Task: estimate the rev-vdW-DF2 result for MoO(OH)* → MoO* + OH* on Si-terminated tetragonal MoSi2(112) (remark: this method missed its lab check).
Answer: activation barrier relative to the adsorbed reactant 0.88 eV

Task: estimate the PBEsol on HSE06 geometries result for the model's only O atom bonded to one Al and one Ga in the amorphous Al2O3 in a stack of Al2O3 on cation-terminated In0.5Ga0.5As(001) (remark: atoms' shifts narrowly missed their lab check; one small model of the interface; the alloy is an ordered stand-in).
Answer: initial-state XPS shift of the O 1s line relative to its mean position within the amorphous Al2O3 -0.28 eV

Task: estimate the r²SCAN on r²SCAN+rVV10 geometries result for a surface Ru atom (bonded to 6 Al and 4 Ru, and to Cl of the adsorbate; 0.1 Å above the adsorbate-free surface's top heavy atom; one of 2 alike) beside reacted AlCl3 (split into AlCl2 (on Ru) and Cl (on Al and Ru)) on pristine RuAl(110) (coverage 1.00 per nm²) (remark: other products may be lower).
Answer: ground-state Bader charge of Ru -1.53 e and Ru Bader charge (core-hole state, incl. hole charge) -1.40 e

Q: What does ωB97M(2)//PBE0-D3(BJ) give for the gas-phase reaction [BaF2]2 → 2 BaF2 (remark: not checked against measurements)?
A: The reaction enthalpy for dissociation at 298 K is 239.1 kJ/mol.

Q: What does PBEsol + non-self-consistent spin-orbit coupling on rescaled r²SCAN geometries give for a free-standing 0.83 nm diameter [110] nanowire of Ta (space group Im-3m) (14 atoms per repeat) (remark: functionals differ widely on its moments)?
A: The DOS at E_F is 1.31 states/(eV atom).

Q: What does transition-state theory on optB88-vdW//r²SCAN+rVV10 give for the reaction Hf(NMe2)4 → C8H23HfN4* + H* (by C-H scission; Hf(NMe2)4 = tetrakis(dimethylamido)hafnium) at a full inhibitor layer of benzaldehyde (bound by benzaldehyde → C7H5O* + ½ H2; 2.5 per nm²) on bare Ru(0001) surface (1.57 nm² cell, gas at 10 Pa) (remark: not checked against measurements; the inhibitors move aside, over an unknown barrier; with estimated vibrations)?
A: The activation energy for reaction out of the adsorbed state from the Arrhenius equation at 250 °C is 0.24 eV, the decadic logarithm of the rate coefficient in s⁻¹ for reaction out of the adsorbed state at 250 °C is 6.3, the log10 of the back-reaction rate constant in s⁻¹ at 250 °C is 6.4 and the log10 of the reaction probability per impingement at T = 250 °C is -3.3.

Task: estimate the rev-vdW-DF2 result for subsurface H interstitial in Ir(111) (1.7 H atoms/nm², most stable site up to 2.15 Å deep).
Answer: H height above the topmost atoms of the clean surface -1.29 Å, nearest H–Ir separation 1.64 Å and atoms-in-molecules (AIM) charge of hydrogen -0.05 e

Task: estimate the LAK on r²SCAN geometries result for a Zn atom (bonded to 5 O at 1.95 to 2.29 Å) in amorphous In-Ga-Zn-O (In:Ga:Zn = 2:3:1) (defect-free, quenched sample 2) (remark: such values missed their lab check; a learned potential made the glass).
Answer: ⁶⁷Zn quadrupole coupling constant (C_Q) -23.2 MHz

Task: estimate the harmonic transition-state theory on RPBE//rev-vdW-DF2 result for the reaction Ti(NH3)CpCl3* → Ti(NH2)CpCl3* + H* on N/Ti-terminated TiN(100).
Answer: log10(k_1/s⁻¹), forward step, T = 200 °C 5.7, log10(k_1/s⁻¹), forward step, T = 300 °C 6.9, log10(k_1/s⁻¹), forward step, T = 400 °C 7.6 and 300 °C reverse rate constant per site at unit coverages, log10(k/s⁻¹) 4.4

Task: estimate the optB88-vdW//rev-vdW-DF2 result for the balanced reaction Mo(CH2CHCHCH2)3(g) + 12 H2O2(g) ⟶ Mo(s) + 21 H2(g) + 12 CO2(g) (remark: this method missed its lab check, putting depositions too far uphill).
Answer: electronic energy change of the reaction, ΔE -32.06 eV, free energy of reaction, ΔG_r, at 200 °C and a partial pressure of 1 bar for each gas -47.30 eV, free energy of reaction, ΔG_r, at 300 °C and a partial pressure of 1 bar for each gas -49.66 eV and free energy of reaction, ΔG_r, at 400 °C and a partial pressure of 1 bar for each gas -52.05 eV

Task: estimate the transition-state theory on r²SCAN+rVV10 result for pyridine adsorbed on monoclinic ZrO2(-111), hydroxylated (4.5 bridging OH per nm²) (1.33 nm² cell) (remark: not checked against measurements; includes a rearrangement of the surface).
Answer: Arrhenius activation energy of molecular desorption at 250 °C 1.12 eV, log10(ν_des / s⁻¹) for desorption of the intact molecule at 250 °C 17.0, log10 of the rate coefficient for molecular desorption in s⁻¹ at 150 °C 3.6, log10 of the rate coefficient for molecular desorption in s⁻¹ at 250 °C 6.2, log10 of the rate coefficient for molecular desorption in s⁻¹ at 350 °C 7.9 and log10 of the rate coefficient for molecular desorption in s⁻¹ at 450 °C 9.1

Task: estimate the rev-vdW-DF2//r²SCAN+rVV10 result for the reaction SiCl4 → SiCl3* + Cl* (opening one of the surface's Si-Si bonds) on Si(100)-(2×1), with one H on each dimer atom (1.18 nm² cell) (remark: r2SCAN+rVV10 missed its lab check on barriers; other bonds change too).
Answer: reaction barrier from the adsorbed state 1.93 eV and TS energy relative to separated reactants 1.63 eV